First-principles data

Crystal & Space group & System & Functional & Remark & ⟨v$_F$⟩ [×10⁵ m/s] \\
\hline
SrRh2Ge2 & I4/mmm & r2SCAN structure & hybrid DFT (HSE06) & - & 8.55 \\
ZrTi$_2$H$_4$ & Fd$\bar{3}$m & r2SCAN structure & hybrid DFT (HSE06) & its Fermi surface is small, so slight doping could change this greatly; this method found a gap on its coarse mesh, which may be false & 4.78 \\